DFT results

Compound	Symmetry	Case	Functional	Remark	Ideal compressive strength σ_c (first local maximum in true stress) [GPa]	Compressive strain (L_0 − L)/L_0 at the stress peak [%]
cubic CdTe	No. 216	under [111] uniaxial compressive stress	DFT (PBEsol)	not checked against measurements; in r2SCAN an instability sets in before the peak	8.15	25
TaAl3	I4/mmm	D022 structure, in compression along [100], other stresses relaxed	RPBE	not checked against measurements	18.2	11